{"formula": "gallium(III) antimonide (GaSb)", "sg": "F-43m, no. 216", "case": "under equibiaxial tensile strain in the (100) plane, relaxed along the normal", "xc": "r²SCAN", "average in-plane true stress at 0.8% biaxial strain [GPa]": 0.71, "average in-plane true stress at 2% biaxial strain [GPa]": 1.69, "average in-plane true stress at 4% biaxial strain [GPa]": 3.13, "average in-plane true stress at 6% biaxial strain [GPa]": 4.34, "average in-plane true stress at 8% biaxial strain [GPa]": 5.34, "average in-plane true stress at 10% biaxial strain [GPa]": 6.13}
{"formula": "Si2H6 adsorbed on a silicon-terminated Mo3Si(110) slab precovered with 5.9 iodine atoms per nm²", "case": "cell cross-section 1.35 nm^2", "xc": "rev-vdW-DF2", "remark": "it may split as it lands", "net Bader charge of the adsorbate [e]": -0.02, "adsorption-induced work function change [eV]": 0.02, "wavenumber of the stiffest harmonic adsorbate mode [cm^-1]": 2159}
{"formula": "a-In-Ga-O (cation ratio In:Ga = 1:5)", "case": "Ga atom (bonded to 5 O; 3.05 Å from the defect) at an O vacancy holding one H (charge -1; as H on metal; the missing O was bonded to 3 Ga; nearest metals Ga at 1.6 Å, Ga at 1.8 Å, Ga at 2.5 Å, Ga at 3.4 Å and Ga at 3.6 Å)", "xc": "r²SCAN", "remark": "such values missed their lab check; a learned potential made the glass; metals trap two of the electrons, and in HSE06 such forms are almost never as stable as charge +1; the sign means little, as η is near 1", "⁷¹Ga quadrupole coupling constant (C_Q) [MHz]": 12.3, "electric field gradient asymmetry parameter": 0.96}
{"formula": "unsupported 8-cation-layer Hf0.5Zr0.5O2 (011) slab cleaved from the monoclinic P21/c phase", "case": "Hf/Zr alternating plane by plane, after adsorption of 3 NH3 per side per 38 Å² cell", "xc": "PBEsol on r²SCAN+rVV10 geometries", "remark": "not checked against measurements", "surface energy σ (mean of both faces, relative to the crystal and free NH3 at 0 K) [J m⁻²]": 0.24, "total energy referenced to the bulk monoclinic (P21/c) crystal and isolated NH3 molecules at T = 0 K [meV per cation]": 71.1, "adsorption energy per NH3 relative to the bare film (negative if favorable) [eV]": -1.030}
{"formula": "reaction SiH2Cl2* → SiHCl2* + H* on Ni/Si-terminated NiSi(111) precovered with 1.9 (Cp) per nm²", "case": "cell cross-section 1.54 nm^2", "xc": "harmonic transition-state theory on r²SCAN+rVV10//rev-vdW-DF2", "remark": "the same calculation in rev-vdW-DF2 missed its lab check on clean surfaces' barriers; an adsorbed state may be short-lived; getting through the layer probably has a higher barrier; no saddle, as the path falls straight to the products", "log10(k_1/s⁻¹), forward step, T = 200 °C": 12.9, "log10(k_1/s⁻¹), forward step, T = 300 °C": 12.6, "log10(k_1/s⁻¹), forward step, T = 400 °C": 12.3}
{"formula": "all-amorphous Al2O3-on-InGa3Zn2O8 stack", "case": "added Sn atom (bonded to 5 O at 1.95 to 2.18 Å; 0.1 Å into the amorphous Al2O3 from the interface) at Sn on Ga's site with added H (charge +2; 0.6 Å into the amorphous InGa3Zn2O8 from the interface) in a stack", "xc": "HSE06 ΔSCF", "remark": "atoms' shifts narrowly missed their lab check; one small model of the interface; includes a wider rearrangement of the stack; an unsure alignment", "core-level Sn 3d5/2 binding energy (on a scale that puts the mean O 1s line of the amorphous Al2O3 at 531 eV, calibrated to one measured line of each element) [eV]": 487.64}
{"formula": "aqueous cleavage of the Ga-O bond of Ga(OH)2(H2O)-OZn(OH)(H2O)2 (a cluster model of an oxide of In, Ga, Zn or Sn, such as IGZO or ITO) by oxalic acid", "case": "3 additional explicit water molecules, 1 M etchant, pathway in which the metal first binds the incoming group", "xc": "r²SCAN-D4/SMD//B3LYP-D4", "remark": "this method missed its lab check; the metal has fewer neighbors than in many solids, so may react far more easily than its film; the metal may hold too few waters; ωB97M-V's barriers on metals are below measured ones; forms with a further bridge, which can be much lower, were left out", "effective activation Gibbs energy at 25 °C (maximum rise above the lowest preceding minimum, reactants included) [kJ mol⁻¹]": 53.5, "decadic logarithm of the Eyring–Polanyi rate per bond in s⁻¹ at 25 °C with etchant at 1 mol dm⁻³": 3.4}
{"formula": "gold dialuminide (AuAl2)", "sg": "Fm-3m, no. 225", "case": "P_i diffusion, P replacing Au at rest, the Au atom kicked out, gas reference P2 at 1 bar, dilute, no compounds formed", "xc": "RPBE + harmonic transition-state theory on rescaled r²SCAN geometries and vibrations", "remark": "not checked against measurements; the lowest interstitial has a host atom off its site, which may take a high barrier to reach; in the undisturbed crystal it would dissolve less, bind to vacancies more strongly and perhaps move faster; reaching this path from the most stable site may cost more", "base-10 logarithm of the permeability in atoms per meter per second at 100 °C": -9.1, "base-10 logarithm of the permeability in atoms per meter per second at 400 °C": 3.2, "base-10 logarithm of the permeability in atoms per meter per second at 800 °C": 8.9}
{"formula": "W(110) without adsorbates", "case": "one impact of a neutral 50 eV Ar atom, θ_i = 0° from the normal, aim point 0.1 Å off the center of the widest top-layer gap, impact parameter b = 1.57 Å (top W) and 1.73 Å (top W), T_slab = 0 K, depth = 0 at the topmost host atom, positive downward", "xc": "r²SCAN molecular dynamics", "remark": "one trajectory, not a mean", "nearest-neighbor distance of the projectile at t = 0.8 fs [Å]": 4.27, "nearest-neighbor distance of the projectile at t = 5 fs [Å]": 3.67, "nearest-neighbor distance of the projectile at t = 9.2 fs [Å]": 3.10, "nearest-neighbor distance of the projectile at t = 13.4 fs [Å]": 2.56, "nearest-neighbor distance of the projectile at t = 17.8 fs [Å]": 2.09, "nearest-neighbor distance of the projectile at t = 22.4 fs [Å]": 1.76}
{"formula": "gas-phase abstraction Sc(Me-amd)Cp2 + CH3 → Sc(CH3NC(CH3)NCH2)Cp2 + CH4", "case": "Me-amd: N,N'-dimethylacetamidinate", "xc": "ωB97X-D3(BJ)", "298 K reaction entropy at 1 bar [J/(mol K)]": -16.9, "ZPE correction to ΔH_rxn [kJ mol⁻¹]": 4.9}
{"formula": "β-ZrF4(100) with one extra ZrF4 unit", "case": "reaction Zr(tfac)2* + 2 F* → ZrF2(tfac)2(g) (tfac = trifluoroacetylacetonate) at the added Zr atom (originally bonded to 6 F), 1.54 nm^2 surface supercell", "xc": "HSE06-D3(BJ)//r²SCAN+rVV10", "remark": "not checked against measurements", "energy change on desorption of the etch product [eV]": 2.43}
{"formula": "HfO2", "sg": "Pca21", "case": "W on Hf's site, net spin 1 μB at charge +1 and 2 μB at charge 0", "xc": "DD-r²SCAN", "remark": "such values missed their lab check", "free-to-bound emission linewidth at 0 K (electron capture in charge state +1) [eV]": 0.56, "photoluminescence linewidth at 0 K for recombination of a valence-band hole with the defect in charge state 0 [eV]": 0.54}
{"formula": "the reaction Mo(N(CH3)2)4(NH3)* → Mo(N(CH3)2)4* + NH3* on Mo/N-terminated β-Mo2N(001)", "xc": "rev-vdW-DF2", "remark": "this method puts whole depositions too far uphill; the program warned about an electronic state", "reaction energy relative to isolated adsorbed species, without coadsorbate interactions [eV]": -0.96}
{"formula": "a-WO3", "case": "one He atom", "xc": "rev-vdW-DF2 on r²SCAN+rVV10 geometries", "remark": "not checked against measurements; a learned potential made the glass; its cells are open ones, with large voids; in some cells the top is approximate, as no saddle converged, or counted from a lower form of the glass, or the barrier is only a lower bound for its path, or a lower path may be missing", "median migration energy E_m of 3 model cells (deepest site to the peak of the lowest-barrier path across the glass) [eV]": 0.02}
{"formula": "hydroxylated monoclinic ZrO2(001) (7.5 nm⁻² bridging OH)", "case": "etch step *Zr + *OH + HF(g) + NH3(g) → *Zr-F + H2O(g) + NH3(g) (HF turning OH into H2O, with NH3 as the proton's relay), supercell cross-section 1.07 nm²", "xc": "r²SCAN+rVV10", "remark": "not checked against measurements", "co-adsorption energy of the two reactant molecules (negative if bound) [eV]": -1.28, "net energy change from isolated reactants to isolated products [eV]": 0.30}
{"formula": "HCl adsorbed on Si-terminated CoSi2(111) precovered with 10.8 H per nm²", "case": "1.12 nm² cell", "xc": "rev-vdW-DF2", "remark": "this method missed its lab check on clean surfaces", "ΔE_ads (negative for stable adsorption) [eV]": -0.25, "change in adsorbate binding energy from the clean surface (positive = weakened, negative = strengthened) [eV]": -0.03}
{"formula": "hafnium(III) nitride (HfN)", "sg": "Fm-3m, no. 225", "case": "freestanding 0.43-nm-diameter nanowire oriented along the [111] direction, 10-atom Hf5N5 repeat unit", "xc": "RPBE on rescaled r²SCAN geometries", "remark": "this method missed its lab check on elements' work functions; counted from a Fermi level inside its gap", "work function [eV]": 2.98}
{"formula": "β-Si3N4(0001) slab terminated by 6.0 NH2 and 6.0 NH per square nanometer of surface", "case": "N atom (in a molecule with no bond to the surface; bonded to C and W; one of 2 alike) of intact adsorbed W(NtBu)2(NMe2)2, adsorption density 0.67 nm⁻²", "xc": "PBEsol ΔSCF on r²SCAN+rVV10 geometries", "remark": "its lab check passed, but had no case like this", "N 1s BE (vs. E_vac of the adsorbate-free surface, one-point calibration to experiment) [eV]": 401.51, "N 1s BE shift from the substrate signal [eV]": 0.96}
{"formula": "amorphous In-Ga-Zn oxide (In:Ga:Zn = 1:1:2)", "case": "Zn atom (bonded to 4 O; 3.58 Å from the defect) at interstitial H (charge -1; as H on metal; nearest metals Zn at 1.6 Å, Ga at 1.8 Å, Zn at 2.9 Å, Ga at 3.0 Å and Ga at 3.3 Å)", "xc": "LAK on r²SCAN geometries", "remark": "such values missed their lab check; a learned potential made the glass; usually not the lowest form at this charge; includes a lasting rearrangement of the glass", "nuclear quadrupole coupling constant C_Q of ⁶⁷Zn [MHz]": 22.5}
{"formula": "pristine Mo(100) after an uptake of 5.1 Cl atoms nm⁻²", "case": "recoil ejection of MoCl from the surface, whole MoCl group kicked away from the surface along its normal, ligands shared with neighbours included, 9 Mo-Mo and 1 Cl-Mo surface bonds, Mo 2.12 Å below the topmost atom, 0.79 nm² slab cell at 0 K, single trajectory, 8.187 eV recoil", "xc": "r²SCAN molecular dynamics", "maximum displacement magnitude among slab atoms when the MoCl has just cleared the surface [Å]": 0.27}
{"formula": "bare Pd(111)", "case": "surface Pd atom (bonded to 9 Pd, and to C of the adsorbate; level with the adsorbate-free surface's top heavy atom; Pd-Pd 2.76 to 2.79 Å, Pd-adsorbate C 2.22 Å) beside intact adsorbed Ru(EtCp)2, coverage 0.95 per nm²", "xc": "r²SCAN on r²SCAN+rVV10 geometries", "remark": "partly dissociated, with a bond stretched by over 18%", "atoms-in-molecules (AIM) charge on Pd in the ground state [e]": 0.01, "atoms-in-molecules (AIM) charge on Pd with the core vacancy present and its charge counted [e]": 0.20}
{"formula": "amorphous In-Ga-Zn-O (In:Ga:Zn = 4:2:3)", "case": "O atom (bonded to 2 Ga and 1 Zn; 3.34 Å from the defect) at an O vacancy (charge 0; the missing O was bonded to 1 In, 1 Ga and 1 Zn; nearest metals Ga at 1.7 Å, Zn at 1.9 Å, In at 2.4 Å, Zn at 3.0 Å and Zn at 3.5 Å)", "xc": "r²SCAN", "remark": "not checked against measurements; a learned potential made the glass; with the core hole its sign may differ", "initial-state chemical shift of the O 1s binding energy from its mean in the defect-free film [eV]": 0.14, "initial-state contribution to the O 1s binding energy shift, referenced to the same atom with no defect present [eV]": 0.09}
{"formula": "amorphous In-Ga-Zn-O (In:Ga:Zn = 3:1:1)", "case": "Zn atom (bonded to 4 O; 3.64 Å from the defect) at an O vacancy with one H 2.8 Å away (charge -1; as H on metal; the missing O was bonded to 3 In; the metals nearest to the vacant site are In at 1.6 Å, In at 1.8 Å, In at 2.3 Å, In at 3.2 Å and Ga at 3.6 Å)", "xc": "r²SCAN", "remark": "not checked against measurements; a learned potential made the glass; it may ionize in a larger cell; metals trap two of the electrons, and in HSE06 such forms are almost never as stable as charge +1; without the cell's charged background, about 0.2 eV higher per unit of positive charge; with the core hole its sign may differ", "initial-state chemical shift of the Zn 1s binding energy from its mean in the defect-free film [eV]": 0.21, "initial-state contribution to the Zn 1s binding energy shift, referenced to the same atom with no defect present [eV]": -0.06}
{"formula": "TiN(111), with a full layer of O in the places of the next N, and H on one O in three", "case": "C atom (in C2H6In; bonded to 3 H and In; one of 2 alike) of the adsorbed product of the step O-H* + InMe3 → O-InMe2* + CH4, coverage 1.08 per nm²", "xc": "RPBE ΔSCF on r²SCAN+rVV10 geometries", "remark": "not checked against measurements; an idealized termination; the product may have lower forms; the hole is probably overscreened in this small cell", "ΔBE(C 1s) vs. C bonded to 3 H and In in InMe3(g) (adsorbate-free surface work function added) [eV]": -1.58}
{"formula": "α-cristobalite SiO2(101) surface with 4.9 single silanol groups per nm²", "case": "band of the umbrella of CH3 bonded to N (6 modes per cell) at the reacting site after the step O-H* + Mo(NMe2)4 → O-Mo(NMe2)3* + HNMe2, supercell cross-section 1.6 nm²", "xc": "rev-vdW-DF2", "remark": "such values missed their lab check in r2SCAN+rVV10; the product may have lower forms", "intensity-weighted average harmonic wavenumber [cm^-1]": 1386}
{"formula": "O at the Σ11 STGB (boundary plane (113), tilt axis [1-10]) in fcc Al", "case": "interstitial solute, areal density 7.56 nm⁻²", "xc": "LAK + Landauer transport", "remark": "the same calculation in r2SCAN missed its lab check on pure metals' clean boundaries; may not be converged", "ΔRA relative to the clean boundary [fΩ m²]": 0.425, "RA product [fΩ m²]": 0.786, "mean electron reflectance [%]": 52.5, "areal Landauer conductance [×10¹⁵ S/m²]": 0.6679}
{"formula": "gas-phase insertion MoH2(EtCp)2 + SiH2 → MoH(EtCp)2(SiH3)", "xc": "PBE0-D3(BJ)//ωB97X-D3(BJ)", "remark": "the same calculation in ωB97M-V missed its lab check on activation energies", "singlet TS enthalpy at 298 K with respect to the isolated reactants (step 1 of 2) [kJ mol⁻¹]": -117.9}
{"formula": "Cl on O's site in amorphous Ga-Zn oxide (Ga:Zn = 1:2)", "case": "at an O site originally bonded to Ga at 1.86 Å, Ga at 1.88 Å, Zn at 1.96 Å", "xc": "HSE06 (relaxed in HSE06)", "remark": "a learned potential made the glass; not checked against measurements; one site in one model; includes a lasting rearrangement of the glass", "(+/-) charge transition level below the CBM [eV]": -0.36}
{"formula": "bixbyite yttrium sesquioxide", "case": "defect pair of Si substituting for Y and Zr substituting for Y, charge +1, spin 1/2, on the Y site with 6 O at a mean 2.28 Å and the Y site with 6 O at a mean 2.28 Å, about C1 symmetry, nucleus: Y with 6 O at 2.21 to 2.66 Å, 3.98 Å from the atom with the most spin", "xc": "HSE", "remark": "this charge is never the stable one", "net spin within the atom's Voronoi cell [electrons]": 0.124, "site-projected net spin of s character (PAW sphere) [electrons]": 0.007, "local p-channel spin population (PAW-sphere projection) [electrons]": 0.023, "integrated d spin density inside the atomic PAW sphere [electrons]": 0.047, "atomic f spin population ρ_f (PAW sphere) [electrons]": 0.002}
{"formula": "monoclinic gallium sesquioxide", "case": "Pb substituting for Ga, charge 0, spin 1/2, on the Ga site with 6 O at a mean 2.00 Å, about Cs symmetry, nucleus: Ga with 6 O at 1.92 to 2.10 Å, 5.49 Å from the atom with the most spin, mean of 2 alike", "xc": "HSE", "remark": "this charge is never the stable one; the isotropic part lacks core polarization", "A_iso(⁶⁹Ga) [MHz]": 14.1, "⁶⁹Ga anisotropic hyperfine parameter b (A∥ = a + 2b) [MHz]": 0.18}
{"formula": "reaction SiHCl3* → SiCl3* + H* on Si-terminated IrSi(011) (axes b < a < c) precovered with 2.5 CH2CHCH2 per nm²", "case": "cell cross-section 1.57 nm^2", "xc": "harmonic transition-state theory on rev-vdW-DF2", "remark": "this method missed its lab check on clean surfaces' barriers; the saddle has no imaginary mode on a rigid slab; may be too fast, as any rise to the separated fragments isn't counted", "log10(k_1/s⁻¹), forward step, T = 200 °C": 4.1, "log10(k_1/s⁻¹), forward step, T = 300 °C": 5.5, "log10(k_1/s⁻¹), forward step, T = 400 °C": 6.5, "log10 of the reactive sticking coefficient at 300 °C, neglecting site blocking by the layer": -7.4}
{"formula": "hydroxylated MgO(111), with 13.1 bridging OH per nm²", "case": "band of the C-H stretch of CH3 bonded to N (the highest in wavenumber of 3 such; 3 modes per cell) at the reacting site after the step O-H* + Hf(NMe2)4 → O-Hf(NMe2)3* + HNMe2, supercell cross-section 0.9 nm²", "xc": "r²SCAN+rVV10", "remark": "the product may have lower forms", "mean bond distance of the stretching bonds [Å]": 1.093, "longitudinal Cartesian force constant between the bonded atoms [eV/Å²]": 29.3}